Calculated properties

crystal	case	theory	remark	result
Cu(111) (clean surface)	reaction TaCl5 → TaCl4* + Cl* at a full inhibitor layer of butanethiol (bound by BuSH → C4H9S* + ½ H2; 6.1 per nm²), less one molecule per cell,, 1.48 nm² cell	r²SCAN+rVV10	-	reacting Ta-Cl distance at the transition state 3.17 Å; reacting Cl-Cu distance at the transition state 2.37 Å
Ru(0001) (clean surface)	HfCl4 adsorbed on a full inhibitor layer of ethanethiol (bound by EtSH → C2H5S* + ½ H2; 6.3 per nm²), 1.57 nm² cell, gas at 10 Pa	transition-state theory on rev-vdW-DF2//r²SCAN+rVV10	not checked against measurements; with estimated vibrations	log10 of the equilibrium fractional coverage by the intact molecule, ignoring reactions (250 °C) -10.8